Computed values

[rev-vdW-DF2] Co grown pseudomorphically on V(100) (remark: the same calculation in r2SCAN+rVV10 missed its lab check on wetting): energy per atom to add monolayer 1 from the unstrained bulk metal (negative if it wets) = -0.35 eV, energy per atom to add monolayer 2 from the unstrained bulk metal = 0.30 eV, energy per atom to add monolayer 3 from the unstrained bulk metal = 0.05 eV, change in surface energy from the first monolayer, against the bulk metal = -0.64 J/m², binding energy per atom of the first monolayer against free atoms (positive if bound) = 5.52 eV, energy per atom to bury the first monolayer under the substrate's top layer = 0.34 eV
[RPBE] Co grown pseudomorphically on Ag(100) (remark: the same calculation in r2SCAN+rVV10 missed its lab check on wetting): energy per atom to add monolayer 1 from the unstrained bulk metal (negative if it wets) = 1.54 eV, energy per atom to add monolayer 2 from the unstrained bulk metal = -0.26 eV, energy per atom to add monolayer 3 from the unstrained bulk metal = 0.27 eV, change in surface energy from the first monolayer, against the bulk metal = 2.79 J/m², binding energy per atom of the first monolayer against free atoms (positive if bound) = 2.81 eV, energy per atom to bury the first monolayer under the substrate's top layer = -0.50 eV
[r²SCAN+rVV10] pseudomorphic Al on 1L-WS₂ (remark: this method missed its lab check on wetting): energy per atom to add monolayer 1 from the unstrained bulk metal (negative if it wets) = 1.17 eV, energy per atom to add monolayer 2 from the unstrained bulk metal = 0.29 eV, energy per atom to add monolayer 3 from the unstrained bulk metal = 0.11 eV, change in surface energy from the first monolayer, against the bulk metal = 2.16 J/m², binding energy per atom of the first monolayer against free atoms (positive if bound) = 2.56 eV
[r²SCAN+rVV10] pseudomorphic tungsten on a bare MgO (100) surface (remark: this method missed its lab check on wetting): energy per atom to add monolayer 1 from the unstrained bulk metal (negative if it wets) = 3.71 eV, energy per atom to add monolayer 2 from the unstrained bulk metal = 0.09 eV, energy per atom to add monolayer 3 from the unstrained bulk metal = 0.60 eV, change in surface energy from the first monolayer, against the bulk metal = 6.76 J/m², binding energy per atom of the first monolayer against free atoms (positive if bound) = 4.64 eV
[r²SCAN+rVV10] pseudomorphic Pd on Ti(0001) (remark: this method missed its lab check on wetting; the slab's magnetism may be an artefact; this method wrongly makes the bulk metal magnetic): energy per atom to add monolayer 1 from the unstrained bulk metal (negative if it wets) = -1.18 eV, energy per atom to add monolayer 2 from the unstrained bulk metal = 0.36 eV, energy per atom to add monolayer 3 from the unstrained bulk metal = 0.16 eV, change in surface energy from the first monolayer, against the bulk metal = -2.54 J/m²
[DFT (PBEsol)] Pt grown pseudomorphically on Nb(100) (remark: the same calculation in r2SCAN+rVV10 missed its lab check on wetting): energy per atom to add monolayer 1 from the unstrained bulk metal (negative if it wets) = -1.48 eV, energy per atom to add monolayer 2 from the unstrained bulk metal = 0.03 eV, energy per atom to add monolayer 3 from the unstrained bulk metal = 0.31 eV, change in surface energy from the first monolayer, against the bulk metal = -2.22 J/m², energy per atom to bury the first monolayer under the substrate's top layer = 0.82 eV
[RPBE] V grown pseudomorphically on Cu(100) (remark: the same calculation in r2SCAN+rVV10 missed its lab check on wetting): energy per atom to add monolayer 1 from the unstrained bulk metal (negative if it wets) = 0.82 eV, energy per atom to add monolayer 2 from the unstrained bulk metal = -0.23 eV, energy per atom to add monolayer 3 from the unstrained bulk metal = 0.16 eV, change in surface energy from the first monolayer, against the bulk metal = 1.96 J/m², binding energy per atom of the first monolayer against free atoms (positive if bound) = 4.01 eV, energy per atom to bury the first monolayer under the substrate's top layer = -0.51 eV
[rev-vdW-DF2] pseudomorphic Al/WC(0001) with a clean, W-terminated substrate (remark: the same calculation in r2SCAN+rVV10 missed its lab check on wetting): energy per atom to add monolayer 1 from the unstrained bulk metal (negative if it wets) = -0.79 eV, energy per atom to add monolayer 2 from the unstrained bulk metal = -0.28 eV, energy per atom to add monolayer 3 from the unstrained bulk metal = -0.02 eV, change in surface energy from the first monolayer, against the bulk metal = -1.73 J/m², binding energy per atom of the first monolayer against free atoms (positive if bound) = 4.14 eV
[rev-vdW-DF2] Mo grown pseudomorphically on Ir(100) (remark: the same calculation in r2SCAN+rVV10 missed its lab check on wetting): energy per atom to add monolayer 1 from the unstrained bulk metal (negative if it wets) = -0.01 eV, energy per atom to add monolayer 2 from the unstrained bulk metal = 0.04 eV, energy per atom to add monolayer 3 from the unstrained bulk metal = 0.42 eV, change in surface energy from the first monolayer, against the bulk metal = -0.03 J/m², binding energy per atom of the first monolayer against free atoms (positive if bound) = 6.77 eV, energy per atom to bury the first monolayer under the substrate's top layer = -0.86 eV
[r²SCAN+rVV10] Pt grown pseudomorphically on Al(100) (remark: this method missed its lab check on wetting): energy per atom to add monolayer 1 from the unstrained bulk metal (negative if it wets) = -1.14 eV, energy per atom to add monolayer 2 from the unstrained bulk metal = 0.51 eV, energy per atom to add monolayer 3 from the unstrained bulk metal = 0.08 eV, change in surface energy from the first monolayer, against the bulk metal = -2.29 J/m², binding energy per atom of the first monolayer against free atoms (positive if bound) = 7.25 eV, energy per atom to bury the first monolayer under the substrate's top layer = -0.44 eV
[rev-vdW-DF2] pseudomorphic Au on 1L-MoS₂ (remark: the same calculation in r2SCAN+rVV10 missed its lab check on wetting): energy per atom to add monolayer 1 from the unstrained bulk metal (negative if it wets) = 0.98 eV, energy per atom to add monolayer 2 from the unstrained bulk metal = 0.12 eV, energy per atom to add monolayer 3 from the unstrained bulk metal = -0.06 eV, change in surface energy from the first monolayer, against the bulk metal = 1.80 J/m², binding energy per atom of the first monolayer against free atoms (positive if bound) = 2.39 eV
[RPBE] pseudomorphic aluminum on a bare ZrN (100) surface (remark: the same calculation in r2SCAN+rVV10 missed its lab check on wetting): energy per atom to add monolayer 1 from the unstrained bulk metal (negative if it wets) = 0.19 eV, energy per atom to add monolayer 2 from the unstrained bulk metal = 0.17 eV, energy per atom to add monolayer 3 from the unstrained bulk metal = 0.20 eV, change in surface energy from the first monolayer, against the bulk metal = 0.29 J/m², binding energy per atom of the first monolayer against free atoms (positive if bound) = 2.97 eV
[RPBE] Pt grown pseudomorphically on Ag(100) (remark: the same calculation in r2SCAN+rVV10 missed its lab check on wetting): energy per atom to add monolayer 1 from the unstrained bulk metal (negative if it wets) = 0.66 eV, energy per atom to add monolayer 2 from the unstrained bulk metal = 0.10 eV, energy per atom to add monolayer 3 from the unstrained bulk metal = -0.01 eV, change in surface energy from the first monolayer, against the bulk metal = 1.19 J/m², binding energy per atom of the first monolayer against free atoms (positive if bound) = 4.17 eV, energy per atom to bury the first monolayer under the substrate's top layer = -0.56 eV
[RPBE] Os grown pseudomorphically on Mo(100) (remark: the same calculation in r2SCAN+rVV10 missed its lab check on wetting): energy per atom to add monolayer 1 from the unstrained bulk metal (negative if it wets) = 0.00 eV, energy per atom to add monolayer 2 from the unstrained bulk metal = 1.08 eV, energy per atom to add monolayer 3 from the unstrained bulk metal = 0.82 eV, change in surface energy from the first monolayer, against the bulk metal = 0.01 J/m², binding energy per atom of the first monolayer against free atoms (positive if bound) = 7.59 eV, energy per atom to bury the first monolayer under the substrate's top layer = 0.39 eV
[DFT (PBEsol)] pseudomorphic Ag on Al(110) (remark: the same calculation in r2SCAN+rVV10 missed its lab check on wetting): energy per atom to add monolayer 1 from the unstrained bulk metal (negative if it wets) = -0.23 eV, energy per atom to add monolayer 2 from the unstrained bulk metal = 0.11 eV, energy per atom to add monolayer 3 from the unstrained bulk metal = 0.00 eV, change in surface energy from the first monolayer, against the bulk metal = -0.32 J/m², binding energy per atom of the first monolayer against free atoms (positive if bound) = 3.32 eV, energy per atom to bury the first monolayer under the substrate's top layer = 0.13 eV
[rev-vdW-DF2] Nb grown pseudomorphically on Al(111) (remark: the same calculation in r2SCAN+rVV10 missed its lab check on wetting): energy per atom to add monolayer 1 from the unstrained bulk metal (negative if it wets) = 0.70 eV, energy per atom to add monolayer 2 from the unstrained bulk metal = 0.08 eV, energy per atom to add monolayer 3 from the unstrained bulk metal = 0.17 eV, change in surface energy from the first monolayer, against the bulk metal = 1.58 J/m², energy per atom to bury the first monolayer under the substrate's top layer = -0.89 eV
[rev-vdW-DF2] pseudomorphic V/WC(0001) with a clean, W-terminated substrate (remark: the same calculation in r2SCAN+rVV10 missed its lab check on wetting): energy per atom to add monolayer 1 from the unstrained bulk metal (negative if it wets) = 0.38 eV, energy per atom to add monolayer 2 from the unstrained bulk metal = -0.27 eV, energy per atom to add monolayer 3 from the unstrained bulk metal = 0.22 eV, change in surface energy from the first monolayer, against the bulk metal = 0.84 J/m²
[RPBE] Pt grown pseudomorphically on Rh(111) (remark: the same calculation in r2SCAN+rVV10 missed its lab check on wetting): energy per atom to add monolayer 1 from the unstrained bulk metal (negative if it wets) = -0.36 eV, energy per atom to add monolayer 2 from the unstrained bulk metal = 0.05 eV, energy per atom to add monolayer 3 from the unstrained bulk metal = 0.06 eV, change in surface energy from the first monolayer, against the bulk metal = -0.89 J/m², binding energy per atom of the first monolayer against free atoms (positive if bound) = 5.19 eV, energy per atom to bury the first monolayer under the substrate's top layer = 0.43 eV
[r²SCAN+rVV10] Ir grown pseudomorphically on Fe(100) (remark: this method missed its lab check on wetting): energy per atom to add monolayer 1 from the unstrained bulk metal (negative if it wets) = -0.01 eV, energy per atom to add monolayer 2 from the unstrained bulk metal = 0.55 eV, energy per atom to add monolayer 3 from the unstrained bulk metal = 0.02 eV, change in surface energy from the first monolayer, against the bulk metal = -0.02 J/m², binding energy per atom of the first monolayer against free atoms (positive if bound) = 7.59 eV, energy per atom to bury the first monolayer under the substrate's top layer = -0.24 eV
[r²SCAN+rVV10] Ru grown pseudomorphically on Ni(111) (remark: this method missed its lab check on wetting): energy per atom to add monolayer 1 from the unstrained bulk metal (negative if it wets) = 0.83 eV, energy per atom to add monolayer 2 from the unstrained bulk metal = 0.70 eV, energy per atom to add monolayer 3 from the unstrained bulk metal = 0.77 eV, change in surface energy from the first monolayer, against the bulk metal = 2.57 J/m², binding energy per atom of the first monolayer against free atoms (positive if bound) = 5.84 eV, energy per atom to bury the first monolayer under the substrate's top layer = 0.04 eV
[rev-vdW-DF2] Co grown pseudomorphically on Au(100) (remark: the same calculation in r2SCAN+rVV10 missed its lab check on wetting): energy per atom to add monolayer 1 from the unstrained bulk metal (negative if it wets) = 1.34 eV, energy per atom to add monolayer 2 from the unstrained bulk metal = -0.19 eV, energy per atom to add monolayer 3 from the unstrained bulk metal = 0.23 eV, change in surface energy from the first monolayer, against the bulk metal = 2.52 J/m², binding energy per atom of the first monolayer against free atoms (positive if bound) = 3.83 eV, energy per atom to bury the first monolayer under the substrate's top layer = -0.81 eV
[rev-vdW-DF2] Ta grown pseudomorphically on W(100) (remark: the same calculation in r2SCAN+rVV10 missed its lab check on wetting): energy per atom to add monolayer 1 from the unstrained bulk metal (negative if it wets) = -0.67 eV, energy per atom to add monolayer 2 from the unstrained bulk metal = -0.16 eV, energy per atom to add monolayer 3 from the unstrained bulk metal = -0.15 eV, change in surface energy from the first monolayer, against the bulk metal = -1.06 J/m², binding energy per atom of the first monolayer against free atoms (positive if bound) = 8.92 eV, energy per atom to bury the first monolayer under the substrate's top layer = 0.56 eV
[r²SCAN+rVV10] Ni grown pseudomorphically on W(100) (remark: this method missed its lab check on wetting; the slab's magnetism may be an artefact): energy per atom to add monolayer 1 from the unstrained bulk metal (negative if it wets) = -0.77 eV, energy per atom to add monolayer 2 from the unstrained bulk metal = -0.09 eV, energy per atom to add monolayer 3 from the unstrained bulk metal = 0.38 eV, change in surface energy from the first monolayer, against the bulk metal = -1.23 J/m², binding energy per atom of the first monolayer against free atoms (positive if bound) = 5.62 eV, energy per atom to bury the first monolayer under the substrate's top layer = 1.17 eV
[r²SCAN+rVV10] W grown pseudomorphically on Zr(0001) (remark: this method missed its lab check on wetting; the slab's magnetism may be an artefact): energy per atom to add monolayer 1 from the unstrained bulk metal (negative if it wets) = 1.98 eV, energy per atom to add monolayer 2 from the unstrained bulk metal = 0.22 eV, energy per atom to add monolayer 3 from the unstrained bulk metal = 1.11 eV, change in surface energy from the first monolayer, against the bulk metal = 3.51 J/m², binding energy per atom of the first monolayer against free atoms (positive if bound) = 6.37 eV, energy per atom to bury the first monolayer under the substrate's top layer = -1.16 eV
[r²SCAN+rVV10] Fe grown pseudomorphically on Au(111) (remark: this method missed its lab check on wetting): energy per atom to add monolayer 1 from the unstrained bulk metal (negative if it wets) = 1.03 eV, energy per atom to add monolayer 2 from the unstrained bulk metal = -0.04 eV, energy per atom to add monolayer 3 from the unstrained bulk metal = 0.33 eV, change in surface energy from the first monolayer, against the bulk metal = 2.27 J/m², binding energy per atom of the first monolayer against free atoms (positive if bound) = 3.85 eV, energy per atom to bury the first monolayer under the substrate's top layer = -0.65 eV
[r²SCAN+rVV10] pseudomorphic Ru on Ta(100) (remark: this method missed its lab check on wetting): energy per atom to add monolayer 1 from the unstrained bulk metal (negative if it wets) = -0.86 eV, energy per atom to add monolayer 2 from the unstrained bulk metal = 0.96 eV, energy per atom to add monolayer 3 from the unstrained bulk metal = 0.44 eV, change in surface energy from the first monolayer, against the bulk metal = -1.27 J/m², binding energy per atom of the first monolayer against free atoms (positive if bound) = 7.53 eV, energy per atom to bury the first monolayer under the substrate's top layer = 0.47 eV
[RPBE] coherent epitaxial V layer on the clean θ-TaN(0001) surface with Ta as the outermost substrate layer (remark: the same calculation in r2SCAN+rVV10 missed its lab check on wetting): energy per atom to add monolayer 1 from the unstrained bulk metal (negative if it wets) = 0.22 eV, energy per atom to add monolayer 2 from the unstrained bulk metal = -0.14 eV, energy per atom to add monolayer 3 from the unstrained bulk metal = 0.16 eV, change in surface energy from the first monolayer, against the bulk metal = 0.47 J/m², binding energy per atom of the first monolayer against free atoms (positive if bound) = 4.62 eV
[r²SCAN+rVV10] Rh grown pseudomorphically on Ni(111) (remark: this method missed its lab check on wetting): energy per atom to add monolayer 1 from the unstrained bulk metal (negative if it wets) = 0.37 eV, energy per atom to add monolayer 2 from the unstrained bulk metal = 0.68 eV, energy per atom to add monolayer 3 from the unstrained bulk metal = 0.56 eV, change in surface energy from the first monolayer, against the bulk metal = 1.14 J/m², binding energy per atom of the first monolayer against free atoms (positive if bound) = 5.42 eV, energy per atom to bury the first monolayer under the substrate's top layer = 0.16 eV
[DFT (PBEsol)] pseudomorphic iridium on a bare TiN (100) surface (remark: the same calculation in r2SCAN+rVV10 missed its lab check on wetting): energy per atom to add monolayer 1 from the unstrained bulk metal (negative if it wets) = 1.71 eV, energy per atom to add monolayer 2 from the unstrained bulk metal = 0.40 eV, energy per atom to add monolayer 3 from the unstrained bulk metal = 0.30 eV, change in surface energy from the first monolayer, against the bulk metal = 3.07 J/m², binding energy per atom of the first monolayer against free atoms (positive if bound) = 6.67 eV
[RPBE] pseudomorphic V on Ir(110) (remark: the same calculation in r2SCAN+rVV10 missed its lab check on wetting): energy per atom to add monolayer 1 from the unstrained bulk metal (negative if it wets) = -1.05 eV, energy per atom to add monolayer 2 from the unstrained bulk metal = 0.36 eV, energy per atom to add monolayer 3 from the unstrained bulk metal = -0.19 eV, change in surface energy from the first monolayer, against the bulk metal = -1.57 J/m², binding energy per atom of the first monolayer against free atoms (positive if bound) = 5.88 eV, energy per atom to bury the first monolayer under the substrate's top layer = -0.24 eV
[rev-vdW-DF2] pseudomorphic Mo on TiN(111), θ_O = 1 ML on the sites of the next N plane (remark: the same calculation in r2SCAN+rVV10 missed its lab check on wetting; an idealized termination): energy per atom to add monolayer 1 from the unstrained bulk metal (negative if it wets) = 2.16 eV, energy per atom to add monolayer 2 from the unstrained bulk metal = -0.20 eV, energy per atom to add monolayer 3 from the unstrained bulk metal = 0.68 eV, change in surface energy from the first monolayer, against the bulk metal = 4.47 J/m², binding energy per atom of the first monolayer against free atoms (positive if bound) = 4.60 eV
[rev-vdW-DF2] pseudomorphic Ti on 1L-MoS₂ (remark: the same calculation in r2SCAN+rVV10 missed its lab check on wetting): energy per atom to add monolayer 1 from the unstrained bulk metal (negative if it wets) = 0.71 eV, energy per atom to add monolayer 2 from the unstrained bulk metal = -0.04 eV, energy per atom to add monolayer 3 from the unstrained bulk metal = 0.13 eV, change in surface energy from the first monolayer, against the bulk metal = 1.31 J/m², binding energy per atom of the first monolayer against free atoms (positive if bound) = 4.67 eV